Calculated properties

- SnSi<sub>2</sub>Ge<sub>3</sub> (#156), +2% (0001) biaxial strain: r2SCAN+rVV10 density of states within about 0.2 eV of the Fermi energy 0.024 states/eV per atom